CuZn3O4 in Amm2 / DFT (PBE) / E_f: -1.15 eV/atom
Ag₂CaO₄Si in I4̄2m / r2SCAN meta-GGA / E_f: -1.99 eV/atom
AuMg₃ in P6̄m2 / LAK (remark: doubtful: it includes the strain energy of another functional's geometry) / E_f: -0.17 eV/atom
TaSnW2S8 in Pmm2 / SevenNet-0 (machine-learned potential) (remark: doubtful: it includes the strain energy of another functional's geometry) / E_f: -0.67 eV/atom